Calculated properties

formula, space group, system, method, remark, result
WS2, #194, "2H polytype, in tension along [2-1-10], other stresses relaxed", r²SCAN+rVV10, the structure may change to another form before the highest stress, E_strain at tensile strain ε = 15.3% 207.5 meV/atom; E_strain at tensile strain ε = 15.6% 214.1 meV/atom; E_strain at tensile strain ε = 15.9% 220.6 meV/atom; E_strain at tensile strain ε = 16.2% 226.7 meV/atom; E_strain at tensile strain ε = 16.6% 233.4 meV/atom; E_strain at tensile strain ε = 16.9% 240.0 meV/atom
the gas-phase protolysis Ta(N(CH3)2)5 + CH3CH(CH3)OH → Ta(CH3CH(CH3)O)(N(CH3)2)4 + HN(CH3)2, -, -, ωB97X-D3(BJ), -, ΔS of reaction at 1 bar and 298 K 1.3 J/(mol K); change in zero-point energy on reaction 1.5 kJ mol⁻¹
glassy La2Si2O7, -, "reaction La-O + NH3 → La-NH2 + H-O of one molecule with one La-O bond, at one 2.43 Å bond picked as typical, with the attacked La bonded to 8 O, and the leaving O to 1 Si and 2 La at angles of 108° and 157° to the bond", r²SCAN on r²SCAN+rVV10 geometries, "barely checked against measurements; a learned potential made the glass; other bonds change too; probably about 0.2 eV too low, to judge by coupled cluster on molecules; the search is unsure in glasses with a metal; a higher saddle may lie on the way", activation energy relative to the molecule's lowest-energy state next to the bond 0.43 eV
Ga in place of one Ti atom 0.2 Å below the Si/Ti-terminated Ti5Si3(0001) surface, -, -, RPBE on rescaled rev-vdW-DF2 geometries, the same calculation in rev-vdW-DF2 missed its lab check on pure metals, formation energy of substitutional Ga at the Ti site relative to GaH3(g) − 3/2 H2(g) and Ti(s) -0.91 eV; energy of segregation from the corresponding site 5.1 Å deep to this site (negative if favorable) -1.50 eV
α-cristobalite SiO2(101) slab bearing 4.9 single silanols (≡Si-OH) per square nanometer of surface, -, "band of the symmetric Si-O stretch of O bonded to two Si (mixed with the motion of the slab's own bonds; one mode per cell) at the reacting site after the step O-H* + SiPh(OMe)3 → O-SiPh(OMe)2* + MeOH, 1.6 nm² cell", rev-vdW-DF2, "not checked against measurements; the product may have lower forms; less sure, as it couples to atoms that were held", "integrated IR absorption intensity per cell, polarised along the surface normal 0.1 km/mol"
gaseous Cr(C2H4)(CO)5, -, name: pentacarbonyl(ethylene)chromium, r²SCAN-D4//ωB97X-D3(BJ), not checked against measurements; the double hybrid and the other functionals disagree, vertical IP 8.10 eV; adiabatic ionisation energy 7.95 eV
monoclinic HfO2, #14, "N_{O}-Ba_{Hf} complex, charge +3, on the O site with 3 Hf at 2.04 to 2.14 Å, atom: O with 1 N at 1.26 Å, 2 Hf at 2.21 to 2.66 Å and 1 Ba at 2.50 Å, 1.3 Å from the defect", r²SCAN ΔSCF, such values missed their lab check, initial-state contribution to the O 1s core-level shift relative to the same site in the perfect crystal 4.64 eV
hydroxylated monoclinic ZrO2(-111) at a bridging-OH density of 4.5 nm⁻², -, "ordered monolayer of the silanetriol C6H8O3Si (O-H* + R-Si(OH)3 → O-Si(OH)2R* + H2O, R = phenyl), 2.25 molecules per nm², 1 per cell", rev-vdW-DF2, "not checked against measurements; the silanes aren't cross-linked; protons moved, so the layer isn't quite the equation's product; includes a rearrangement of the surface", grafting energy per molecule from the vapour onto the ungrafted surface (favourable when negative) -1.76 eV; reaction energy per unit area relative to the uncoated surface and gas-phase molecules (negative = favorable) -4.0 eV/nm²
the reaction SiH3CH3* → CH3* + SiH3* on Ni/Si-terminated NiSi(111) precovered with 1.9 (EtCp) per nm², -, 1.54 nm² cell, RPBE//rev-vdW-DF2, "only an estimate, as no saddle converged; the reactant is unbound in this method, so this means little", "intrinsic activation energy of the surface step, from the adsorbed reactant 1.08 eV"
amorphous indium gallium oxide with an atomic In:Ga ratio of 2:1, -, "O atom (bonded to 2 In and 2 Ga; 3.58 Å from the defect) at an O vacancy holding two H (charge +2; as one H on metal and a hydroxyl; the missing O was bonded to 4 In; nearest metals In at 2.1 Å, In at 2.2 Å, In at 2.5 Å, In at 2.6 Å and Ga at 3.6 Å)", HSE06 on r²SCAN geometries, such values missed their lab check; a learned potential made the glass, ¹⁷O QCC (C_Q) -3.19 MHz
amorphous gallium zinc oxide with an atomic Ga:Zn ratio of 5:1, -, "Ga atom (bonded to 4 O; 3.74 Å from the defect) at interstitial H (charge -1; as H on metal; nearest metals Zn at 1.7 Å, Ga at 1.7 Å, Ga at 2.6 Å, Ga at 2.6 Å and Ga at 3.3 Å)", LAK on r²SCAN geometries, such values missed their lab check; a learned potential made the glass; usually not the lowest form at this charge, C_Q(⁷¹Ga) 31.4 MHz
"initially bare Ru(10-10), after adsorbing 13.1 F per nm²", -, "reaction F(g) → F(surface), 0.92 nm² cell", rev-vdW-DF2//r²SCAN+rVV10, r2SCAN+rVV10 missed its lab check; r2SCAN+rVV10's magnetism here may be an artefact, mean reaction energy between zero coverage and this coverage -4.17 eV
4H-SiC, -, "F_{i}-Sc_{Si} complex, 4H polytype, charge -1, spin 1/2, on the quasi-cubic site of Si, about C1 symmetry, nucleus: Si with 4 C at 1.87 to 1.91 Å, 1.89 Å from the atom with the most spin", HSE06, this charge is never the stable one; the isotropic part lacks core polarization, smallest-magnitude principal value of the ²⁹Si hyperfine tensor 26.0 MHz; ²⁹Si A-tensor principal component of second-largest magnitude 27.0 MHz; ²⁹Si principal hyperfine coupling constant of largest magnitude 28.7 MHz
adlayer of dmap on Al-terminated Ni2Al3(10-11), -, "1.93 nm² cell, dmap: 1-dimethylamino-2-propoxide", rev-vdW-DF2, not checked against measurements, "mean energy of formation per adspecies at a surface density of 0.5 nm⁻², relative to CH4, H2O, NH3 and H2 gases 1.90 eV; mean energy of formation per adspecies at a surface density of 1.0 nm⁻², relative to CH4, H2O, NH3 and H2 gases 1.96 eV; mean energy of formation per adspecies at a surface density of 1.6 nm⁻², relative to CH4, H2O, NH3 and H2 gases 2.00 eV; mean energy of formation per adspecies at a surface density of 2.1 nm⁻², relative to CH4, H2O, NH3 and H2 gases 2.02 eV; mean energy of formation per adspecies at a surface density of 2.6 nm⁻², relative to CH4, H2O, NH3 and H2 gases 2.32 eV; mean energy of formation per adspecies at a surface density of 4.1 nm⁻², relative to CH4, H2O, NH3 and H2 gases 2.87 eV"
a shorted capacitor of polar (Pca21) ZrO2 (001) between Mo(110) electrodes, -, "8 cation planes thick, bcc Mo strained to fit the film, abrupt single-domain model, polarization counted from cubic fluorite, with 1/2 N added for each outermost cation at its top interface, polarized away from the top interface, at the interface that the polarization points away from", r²SCAN+rVV10, not checked against measurements, "interlayer spacing between the last cation layer of the film and the first electrode layer 2.91 Å; electrode rumpling (first atomic layer) 0.36 Å; Bader charge summed over the near half of the electrode, per interface area 7.23 e/nm²; average Bader charge per N atom in the film's outermost N layer -1.42 e; average Bader charge per O atom in the film's outermost O layer -1.21 e; furthest extent of the film's nitrogen beyond its last cation layer towards the electrode 1.55 Å"
F_O in amorphous In-Ga-Zn-O (In:Ga:Zn = 1:3:2), -, "at an O site originally bonded to Ga at 1.84 Å, Zn at 1.88 Å, In at 2.22 Å", HSE06, a learned potential made the glass; not checked against measurements; one site in one model, "Fermi level, counted upwards from the conduction band minimum, at which the ion takes two electrons and parts into a neutral O vacancy and a distant ion (charge +1) 0.26 eV"
H interstitial near the amorphous HfO2/monolayer WS2 interface, -, "4.3 Å into the amorphous HfO2 from interface 1, bonded to 1 Hf + 1 O at charge +1, bonded to 2 Hf at charge -1", TASK, one site in one model; one charge is only metastable; its depth differs with its charge; the same calculation in HSE06 missed its lab check, "Et − EV (+1/-1, ML WS2) 2.27 eV"
SiF3I* dissociation to SiF2I* and F* on Mo/Si-terminated t-MoSi2(110), -, -, r²SCAN+rVV10//rev-vdW-DF2, not checked against measurements, ΔE of reaction with adsorbates at infinite separation -0.82 eV
amorphous gallium zinc oxide with an atomic Ga:Zn ratio of 1:1, -, "H atom (of a hydroxyl; nearest O at 0.986 and 1.61 Å; its O has Zn at 1.88 Å (which has 4 O), Zn at 1.98 Å (4 O)) at interstitial H (charge -1; as a hydroxyl; nearest metals Zn at 2.2 Å, Zn at 2.4 Å, Ga at 2.5 Å, Ga at 3.0 Å and Ga at 3.0 Å)", LAK on r²SCAN geometries, "such values missed their lab check, which had only other elements; a learned potential made the glass; metals trap two of the electrons; includes a lasting rearrangement of the glass", nuclear quadrupole coupling constant C_Q of ²H 0.217 MHz; EFG tensor asymmetry 0.10
clean β2(2×4) reconstruction of InAs(001), -, "reaction GaCl3(g) → GaCl2* + Cl* (dissociative adsorption) at the two atoms of one dimer (bare As and bare As), the dimer is a top one, 2.96 nm² cell", transition-state theory on RPBE//r²SCAN+rVV10, r2SCAN+rVV10 missed its lab check on barriers; a lower path may exist, "decadic logarithm of the rate per available site in 1/s, from the gas phase over the barrier, at 1 Torr and 400 °C -5.8; decadic logarithm of the rate per available site in 1/s, from the gas phase over the barrier, at 1 Torr and 550 °C -4.3; decadic logarithm of the rate per available site in 1/s, from the gas phase over the barrier, at 1 Torr and 700 °C -3.3; log10 k (s⁻¹) for barrier crossing from the adsorbed state, 400 °C 0.7; log10 k (s⁻¹) for barrier crossing from the adsorbed state, 550 °C 3.0; log10 k (s⁻¹) for barrier crossing from the adsorbed state, 700 °C 4.6"
gaseous GeHBr2, -, name: dibromogermyl radical, binary-encounter-Bethe (BEB) theory on G0W0 levels//ωB97X-D3(BJ), not checked against measurements, electron impact energy at maximum σ_ion 58 eV
beta-Si3N4 (0001) (clean surface), -, "C atom (in C2H5; bonded to 3 H and C; one of 3 alike) of reacted AlEt3 (split into Al (on N) and 3 × C2H5 (on Si)), coverage 0.67 per nm²", r²SCAN ΔSCF on r²SCAN+rVV10 geometries, "not checked against measurements; the surface is metastable, as it has a lower form; other products may be lower", "ΔBE(C 1s) vs. C bonded to 3 H and C in AlEt3(g) -0.57 eV; initial-state component of the C 1s core-level binding energy shift, referenced to C bonded to 3 H and C in isolated gas-phase AlEt3 0.56 eV; final-state part of the C 1s XPS binding-energy shift relative to C bonded to 3 H and C in isolated AlEt3 -1.13 eV"
SnSe2/In2Te3 heterobilayer with polar α-In2Se3-type In2Te3, -, "2×2 on √3×√3 cells, rotated by 30°, the polar layer strained to fit, the polar layer's dipole towards SnSe2, which lies on its fourfold side", rev-vdW-DF2 with spin-orbit coupling, "not checked against measurements; rough, as the gap is nearly or fully closed", valence band maximum relative to the vacuum above (at 0.50 of the way from Γ to K in the supercell's folded zone) -5.431 eV; wavefunction weight on layer 1 from the bottom at the valence band edge Ev 100 %; wavefunction weight on layer 2 from the bottom at the valence band edge Ev 0.00 %; conduction band minimum relative to the vacuum above (at 0.17 of the way from Γ to M in the supercell's folded zone) -5.436 eV; contribution of layer 1 from the bottom to the conduction band minimum 98 %; contribution of layer 2 from the bottom to the conduction band minimum 2 %
"In-Ga-Zn oxide (amorphous, 2:1:3 metal atomic ratio)", -, "O atom (of a hydroxyl; neighbours In at 2.20 Å (which has 6 O), In at 2.20 Å (5 O), In at 2.48 Å (4 O); H at 0.967 Å; 0.97 Å from the defect) at interstitial H (charge -1; as a hydroxyl; nearest metals In at 2.5 Å, In at 2.5 Å, Zn at 2.9 Å, In at 2.9 Å and Zn at 3.0 Å)", r²SCAN, "not checked against measurements; a learned potential made the glass; metals trap two of the electrons, and in HSE06 such forms are almost never as stable as charge +1; includes a lasting rearrangement of the glass; without the cell's charged background, about 0.2 eV higher per unit of positive charge; with the core hole its sign may differ", "ΔEB(O 1s, initial state) with respect to the pristine-film O average 0.74 eV; ΔEB(O 1s, initial state) with respect to the same site in the defect-free cell 0.93 eV"